Calculated properties

According to r2SCAN+rVV10, Ba₂ZrS₄ (001) with a CrB (111) overlayer (remark: this method failed a lab check: work of separation) has a work of separation of 1.10 J/m². According to r2SCAN+rVV10, Fd-3m YNi2(111) on I4/mcm CuAl2(110) has a work of separation of 3.47 J/m², a shortest distance across of 2.44 Å and a contact potential of -0.678 eV. According to r2SCAN+rVV10 with HSE06 band edges, a Bi₂GeO₅ (110)/MgSiAs₂ (110) junction has a valence offset (film less substrate) of -2.38 eV and a conduction offset (film less substrate) of -0.608 eV. According to r2SCAN+rVV10 with HSE06 band edges, a LiBr (110)/HfO₂ (010) [Pbca] junction has a valence offset (film less substrate) of 1.69 eV and a conduction offset (film less substrate) of 1.81 eV. According to r2SCAN+rVV10, cubic TaN (100) with a hexagonal NbN (101̄0) overlayer, lattice match 2 has a work of separation of 2.92 J/m², a shortest distance across of 2.02 Å and a contact potential of 2.38 eV. At the r2SCAN+rVV10 level, RbNdO₂ (101̄4) with a Pt (111) overlayer, lattice match 3 shows a shortest distance across of 2.00 Å and an interface dipole of 2.54 eV. According to r2SCAN+rVV10, Cu (001) in contact with K-terminated KMgF₃ (001) (cubic perovskite structure) (remark: this method failed a lab check: a work of adhesion's change between two substrates) has a work of separation of 0.310 J/m², a work of adhesion (at most twice the metal's surface energy) of 0.308 J/m² and a contact angle of 148 degrees. At the r2SCAN+rVV10 level, GaSe on WSi2N4 shows a binding energy of 16.1 meV/Å², a spacing of 3.43 Å and an interface dipole of 0.111 eV.